Computed values

compound & symmetry & system & method & remark & result \\
\hline
Si2CN4 & Aea2 & Hf on Si's site & r2SCAN meta-GGA & this charge state isn't settled & QTAIM charge of the Hf atom with the defect in the -3 charge state 2.45 e \\
fluorinated m-HfO2(-111) with 18.3 F/nm² & - & top Hf atom (originally bonded to 6 F; already out on the surface, 6.3 Å from its lattice site) carrying 1 SCH3 (the surface has 1 F fewer), with surface reconstruction, 1.31 nm² surface cell & r2SCAN+rVV10 & the surface has many rebuilt forms, and lower ones may exist; the surface is metastable, as it has a lower form & Bader partial charge on the hafnium atom 2.76 e; combined Bader charge of the ligands -0.48 e; outward displacement Δz of the hafnium atom -1.17 Å; shortest hafnium–surface bond length 2.11 Å; remaining back-bond count of the Hf atom to the surface 3 \\